K6Ni7F21 (R-3) was studied in r²SCAN+U (remark: the magnetic order is undecided), where its largest site-resolved magnetic moment equals 1.73 Bohr magnetons, its magnetization equals 0.24 T, its absolute DOS spin polarization at E$_{F}$ equals 100 % and its energetic preference for ferromagnetism over the lowest-lying alternative ordering equals -4 meV per magnetic atom. Within r²SCAN, Mn$_{2}$La$_{4}$Si$_{2}$H$_{7}$ (P4mm, No. 99) is found to have a magnetic moment of 0.00 μB/atom.